First-principles data

Task: estimate the MACE-MPA-0 (machine-learned potential) result for CoPdNi (Imm2) (-0.8% biaxial strain in the (001) plane).
Answer: mean atomic volume 12.5 Å³/atom

Task: estimate the PET-OMat-S (machine-learned potential) result for Ca2Ir4InGe3 (P-4m2).
Answer: E_form -0.54 eV atom⁻¹

Task: estimate the DFT-PBEsol result for RhC6N6H3 (P-31m, no. 162) (biaxial ε_∥ = +1.2%, (0001) plane).
Answer: mean atomic volume 13.9 Å³/atom

Task: estimate the DFT-r2SCAN result for Au2HgSnSSe3 (Cm, no. 8).
Answer: E_form -0.17 eV atom⁻¹

Q: What does HSE06+D3(BJ) give for C4H8Cl2N8Zn (P2_1/c, no. 14) (pressurized to 1.5 GPa)?
A: The m_e* is 2.29 m₀.

Task: estimate the MS-B86bl result for monoclinic GdNbO4.
Answer: largest atomic spin magnetic moment 6.813 μB

Task: estimate the LDA (VWN) result for CdPbSSe (R3m, no. 160).
Answer: calculated band gap 0.44 eV

Q: What does PET-OMat-S (machine-learned potential) give for CeRhIn (P-62m) (+1.5% biaxial strain in the (0001) plane, other dimensions held)?
A: The strain energy per atom is 5.920 meV per atom and the average in-plane stress (tensile positive) is 2.729 GPa.